Calculated properties

transition-state theory on CCSD(T)//PBE0-D3(BJ) gives the gas-phase reaction TeH(NEt2) → Te + HNEt2 (remark: not checked against measurements; the products need a change of spin) a log10 k∞ (s⁻¹) at 200 °C of -1.3, a log10 k∞ (s⁻¹) at 300 °C of 1.2 and a log10 k∞ (s⁻¹) at 400 °C of 3.0. transition-state theory on r2SCAN-D4//PBE0-D3(BJ) predicts that the gas-phase reaction BCl2(NiPr2) → BHCl2 + iPrN=CMe2 (remark: not checked against measurements) has a log10 k∞ (s⁻¹) at 200 °C of -8.1, a log10 k∞ (s⁻¹) at 300 °C of -4.3 and a log10 k∞ (s⁻¹) at 400 °C of -1.6. transition-state theory on r2SCAN-D4//PBE0-D3(BJ) gives the gas-phase reaction Ti(C5Me5)(OiPr)3 → Ti(C5Me5)(OH)(OiPr)2 + propene (remark: not checked against measurements) a log10 k∞ (s⁻¹) at 200 °C of -12.2, a log10 k∞ (s⁻¹) at 300 °C of -7.7 and a log10 k∞ (s⁻¹) at 400 °C of -4.5. transition-state theory on CCSD(T)//PBE0-D3(BJ) gives the gas-phase reaction Si(NMe2)3(OiPr) → SiH(NMe2)3 + Me2CO (remark: not checked against measurements) a log10 k∞ (s⁻¹) at 200 °C of -19.7, a log10 k∞ (s⁻¹) at 300 °C of -14.0 and a log10 k∞ (s⁻¹) at 400 °C of -9.9. transition-state theory on r2SCAN-D4//PBE0-D3(BJ) predicts that the gas-phase reaction SbH2(NMe2) → SbH3 + MeN=CH2 (remark: not checked against measurements) has a log10 k∞ (s⁻¹) at 200 °C of -16.7, a log10 k∞ (s⁻¹) at 300 °C of -11.4 and a log10 k∞ (s⁻¹) at 400 °C of -7.7. transition-state theory on PBE0-D3(BJ) gives the gas-phase reaction ZrCl3(NHEt) → ZrCl3(NH2) + C2H4 (remark: not checked against measurements) a log10 k∞ (s⁻¹) at 200 °C of -20.1, a log10 k∞ (s⁻¹) at 300 °C of -14.2 and a log10 k∞ (s⁻¹) at 400 °C of -10.0. transition-state theory on CCSD(T)//PBE0-D3(BJ) predicts that the gas-phase reaction TeH(NEtMe) → Te + HNEtMe (remark: not checked against measurements; the products need a change of spin) has a log10 k∞ (s⁻¹) at 200 °C of -1.6, a log10 k∞ (s⁻¹) at 300 °C of 0.9 and a log10 k∞ (s⁻¹) at 400 °C of 2.7. transition-state theory on PBE0-D3(BJ) predicts that the gas-phase reaction SnH3(NEt2) → SnH4 + EtN=CHMe (remark: not checked against measurements) has a log10 k∞ (s⁻¹) at 200 °C of -13.6, a log10 k∞ (s⁻¹) at 300 °C of -8.9 and a log10 k∞ (s⁻¹) at 400 °C of -5.6. transition-state theory on ωB97M(2)//PBE0-D3(BJ) predicts that the gas-phase reaction SnH3(NH2) → SnH2 + NH3 (remark: not checked against measurements) has a log10 k∞ (s⁻¹) at 200 °C of -10.2, a log10 k∞ (s⁻¹) at 300 °C of -6.1 and a log10 k∞ (s⁻¹) at 400 °C of -3.2. transition-state theory on ωB97M(2)//PBE0-D3(BJ) predicts that the gas-phase reaction GeH3(NH2) → GeH2 + NH3 (remark: not checked against measurements) has a log10 k∞ (s⁻¹) at 200 °C of -13.9, a log10 k∞ (s⁻¹) at 300 °C of -9.1 and a log10 k∞ (s⁻¹) at 400 °C of -5.7. transition-state theory on ωB97M(2)//PBE0-D3(BJ) gives the gas-phase reaction Zr(NEt2)(OMe)3 → Zr(NHEt)(OMe)3 + C2H4 (remark: not checked against measurements) a log10 k∞ (s⁻¹) at 200 °C of -17.3, a log10 k∞ (s⁻¹) at 300 °C of -11.9 and a log10 k∞ (s⁻¹) at 400 °C of -8.1. transition-state theory on CCSD(T)//PBE0-D3(BJ) gives the gas-phase reaction SnH3Et → SnH2 + C2H6 (remark: not checked against measurements) a log10 k∞ (s⁻¹) at 200 °C of -10.2, a log10 k∞ (s⁻¹) at 300 °C of -6.0 and a log10 k∞ (s⁻¹) at 400 °C of -3.0. transition-state theory on CCSD(T)//PBE0-D3(BJ) gives the gas-phase reaction MoHF4 → MoF3 + HF (remark: not checked against measurements; the products need a change of spin) a log10 k∞ (s⁻¹) at 200 °C of -2.9, a log10 k∞ (s⁻¹) at 300 °C of 0.0 and a log10 k∞ (s⁻¹) at 400 °C of 2.0. transition-state theory on PBE0-D3(BJ) gives the gas-phase reaction ZnCl(NiPr2) → ZnHCl + iPrN=CMe2 (remark: not checked against measurements) a log10 k∞ (s⁻¹) at 200 °C of -5.6, a log10 k∞ (s⁻¹) at 300 °C of -2.4 and a log10 k∞ (s⁻¹) at 400 °C of 0.0. transition-state theory on r2SCAN-D4//PBE0-D3(BJ) gives the gas-phase reaction ZrCl3(NHEt) → ZrHCl3 + HN=CHMe (remark: not checked against measurements; the saddle lies below the separated products) a log10 k∞ (s⁻¹) at 200 °C of -6.9, a log10 k∞ (s⁻¹) at 300 °C of -2.5 and a log10 k∞ (s⁻¹) at 400 °C of 0.3. transition-state theory on PBE0-D3(BJ) predicts that the gas-phase reaction Mo(OiPr)6 → Mo(OH)(OiPr)5 + propene (remark: not checked against measurements) has a log10 k∞ (s⁻¹) at 200 °C of -11.7, a log10 k∞ (s⁻¹) at 300 °C of -7.3 and a log10 k∞ (s⁻¹) at 400 °C of -4.1. transition-state theory on PBE0-D3(BJ) predicts that the gas-phase reaction Te(OtBu)2 → Te(OH)(OtBu) + Me2C=CH2 (remark: not checked against measurements) has a log10 k∞ (s⁻¹) at 200 °C of -9.0, a log10 k∞ (s⁻¹) at 300 °C of -4.9 and a log10 k∞ (s⁻¹) at 400 °C of -2.0. transition-state theory on ωB97M-V//PBE0-D3(BJ) gives the gas-phase reaction Si(NHtBu)4 → Si(NH2)(NHtBu)3 + Me2C=CH2 (remark: not checked against measurements) a log10 k∞ (s⁻¹) at 200 °C of -17.8, a log10 k∞ (s⁻¹) at 300 °C of -12.3 and a log10 k∞ (s⁻¹) at 400 °C of -8.5. transition-state theory on ωB97M(2)//PBE0-D3(BJ) gives the gas-phase reaction SiH3(NEt2) → SiH2 + HNEt2 (remark: not checked against measurements) a log10 k∞ (s⁻¹) at 200 °C of -17.6, a log10 k∞ (s⁻¹) at 300 °C of -12.2 and a log10 k∞ (s⁻¹) at 400 °C of -8.4. transition-state theory on r2SCAN-D4//PBE0-D3(BJ) gives the gas-phase reaction TeH(OEt) → TeH(OH) + C2H4 (remark: not checked against measurements) a log10 k∞ (s⁻¹) at 200 °C of -10.3, a log10 k∞ (s⁻¹) at 300 °C of -6.1 and a log10 k∞ (s⁻¹) at 400 °C of -3.1. transition-state theory on PBE0-D3(BJ) gives the gas-phase reaction SiMe(OMe)3 → SiHMe(OMe)2 + HCHO (remark: not checked against measurements) a log10 k∞ (s⁻¹) at 200 °C of -20.2, a log10 k∞ (s⁻¹) at 300 °C of -14.4 and a log10 k∞ (s⁻¹) at 400 °C of -10.3. transition-state theory on r2SCAN-D4//PBE0-D3(BJ) predicts that the gas-phase reaction Ti(iPr)(OMe)3 → TiH(OMe)3 + propene (remark: not checked against measurements) has a log10 k∞ (s⁻¹) at 200 °C of -3.0, a log10 k∞ (s⁻¹) at 300 °C of -0.2 and a log10 k∞ (s⁻¹) at 400 °C of 1.8. transition-state theory on ωB97M-V//PBE0-D3(BJ) gives the gas-phase reaction Cd(NEt2)2 → Cd(NHEt)(NEt2) + C2H4 (remark: not checked against measurements; a lower saddle may have been missed) a log10 k∞ (s⁻¹) at 200 °C of -15.1, a log10 k∞ (s⁻¹) at 300 °C of -10.1 and a log10 k∞ (s⁻¹) at 400 °C of -6.5. transition-state theory on CCSD(T)//PBE0-D3(BJ) predicts that the gas-phase reaction Sn(NEt2)2 → SnH(NEt2) + EtN=CHMe (remark: not checked against measurements) has a log10 k∞ (s⁻¹) at 200 °C of -0.7, a log10 k∞ (s⁻¹) at 300 °C of 1.8 and a log10 k∞ (s⁻¹) at 400 °C of 3.5.